DFT results

When BiCu3Se4 (space group C2/m) is calculated with OFR2, the DOS within ~0.2 eV of E_F is 0.409 states/eV per atom.
We ran GGA-PBEsol on Rh4Cr (space group I4/m) and found that its DOS within ~0.2 eV of E_F is 1.113 states/eV per atom, its degree of spin polarisation around E_F is 11.30 % and its largest on-site spin moment is 1.562 Bohr magnetons.
We ran GGA-PBEsol on CuTiSc2 (space group P4/mmm) and found that its DOS within ~0.2 eV of E_F is 1.097 states/eV per atom and its Fermi-surface average of v_F is 2.521 10⁵ m/s.
When Sn2NiCo4Au (space group Amm2) is calculated with EV93, the DOS within ~0.2 eV of E_F is 0.908 states/eV per atom, the degree of spin polarisation around E_F is -40.25 % and the largest on-site spin moment is 1.067 Bohr magnetons.
We ran LDA (VWN) on HfPd2In (space group P4/mmm) (+1.5% uniaxial strain along [100], other dimensions held) and found that its DOS within ~0.2 eV of E_F is 0.522 states/eV per atom and its Fermi-surface average of v_F is 4.042 10⁵ m/s.
When Ag6LaSi2 (space group P4/mmm) is calculated with r²SCAN, the DOS within ~0.2 eV of E_F is 0.388 states/eV per atom, the elastic constant C11 is 138.8 GPa, the elastic constant C12 is 65.86 GPa, the elastic constant C13 is 88.13 GPa and the elastic constant C44 is 45.32 GPa.
When rock-salt CdO (-1.5% uniaxial strain along [001]) is calculated with SCAN, the DOS within ~0.2 eV of E_F is 0.068 states/eV per atom, the E(ε) − E(0) is 1.787 meV per atom and the uniaxial stress (tension positive) is -2.674 GPa.
When InBPSb (space group P222_1) is calculated with SCAN (remark: doubtful), the DOS within ~0.2 eV of E_F is 0.435 states/eV per atom.